With r2SCAN meta-GGA, we obtain for the (001) surface of Sc4In2O (I4/mmm) (ending in Sc over In) an out-of-plane displacement of outer scandium atoms (positive away from the slab centre) of -0.12 Å.

With r2SCAN+rVV10 with HSE06 band edges, we obtain for selenium on the indium site in Bi1 In1 Se3 (R3m, no. 160) (growth conditions giving the lowest defect formation energy) a formation energy at the VBM for charge state +1 of 0.37 eV, a formation energy at the VBM for charge state 0 of 1.08 eV, a formation energy at the VBM for charge state -1 of 1.55 eV and a formation energy at the VBM for charge state -3 of 4.50 eV.

With HSE06 hybrid DFT, we obtain for the (021) surface of C6H5Br3Se (C2/c) (ending in H (out of HBr) over half a plane of C2H2Br2, H, C, C, Br (out of HBr) and H, from the bulk band edges) an ionization energy of 6.86 eV.

With r2SCAN+rVV10 with HSE06 band edges, we obtain for substitutional carbon on the antimony site in Al1 Ga1 Sb2 (R3m, no. 160) (on the 3a site, fractional coordinates 0, 0, 0.12) an E(0/-1) - E_VBM of 0.03 eV and an E_CBM - E(0/-1) of 1.02 eV.

With r2SCAN with HSE06 band edges, we obtain for substitutional holmium on the silver site in Ag1 N1 O3 (R3c, no. 161) (remark: further charges may be stable) a N_unpaired (excluding 4f, q = +2) of 0.00, a N_unpaired (excluding 4f, q = +1) of 1 and a N_unpaired (excluding 4f, q = 0) of 2.

Calculations on Li on Hg's site in Cu2HgGeSe2S2 (C2) with HSE06 hybrid DFT yield an E(0/-1) - E_VBM of 0.02 eV and an E_CBM - E(0/-1) of 0.74 eV.

With r2SCAN with HSE06 band edges, we obtain for interstitial H in Y(SeO3)F (P21/m) a number of unpaired spins in charge state +1 of 0.00, a number of unpaired spins in charge state 0 of 1 and a number of unpaired spins in charge state -1 of 0.00.

Calculations on an Al1 Sc5(001) slab (Cmmm, no. 65) (top layer Sc2Al, then 3 Sc) with r2SCAN meta-GGA yield an E_vac − E_F of 3.13 eV.